{"compound": "Si dangling bond (backed by two N and one O) with P in place of the Si near the interface of SiO2 on Si3N4", "system": "0.7 Å into the a-Si3N4 from interface 2", "method": "HISS", "remark": "one site in one model; shallow levels aren't counted; the defect moves or rebonds away from this site", "equilibrium trap charge state with EF at Ev of a-Si3N4 [e]": 2, "thermodynamically stable charge state for EF at the a-Si3N4 CBM [e]": -2}